Computed values

Sc₃Co₆Cd₂In (C2/m) | PET-OMat-S (machine-learned potential) | Debye temperature from elastic constants: 350.9 K
α-SeO₂, [110]–[001] shear strain: +0.75% | rVV10 | lowest zone-centre optic mode frequency (negative when imaginary): 24.36 cm^-1
CsRbTe2 (Pmc21) | DD-RSH-CAM | calculated energy gap: 2.28 eV
Zr₃S₃SeTe₂ (Cm), (001) in-plane biaxial strain of -1.5% | r²SCAN+D3(BJ) | lowest zone-centre optic mode frequency (negative when imaginary): 45.72 cm^-1